Simulation summary

Compound	Symmetry	Case	Method	Polycrystalline Poisson's ratio ν (Hill average)	Polycrystalline longitudinal elastic wave velocity v_l [km s⁻¹]	Transverse sound velocity v_t of the polycrystalline aggregate [km s⁻¹]	Debye characteristic temperature from elastic data [K]
scandium arsenide	Fm-3m	on the lattice of ScP	DFT (PBEsol)	0.284	6.328	3.476	439.1